Simulation summary

## niccolite (nickel monoarsenide), at a pressure of 5 GPa
DFT (PBE) results
remark: without LO-TO splitting
highest optical phonon frequency at Γ: 296 cm-1